Computed values

compound, space group, case, functional, calculated E_g (direct) [eV]
spinel ZnGa2O4, Fd-3m, on the r2SCAN structure, an optimally tuned hybrid with spin-orbit coupling, 5.40